Simulation summary

FeNi3 (I4/mmm) / HSE06 hybrid DFT / computed VBM–CBM gap 0.00 eV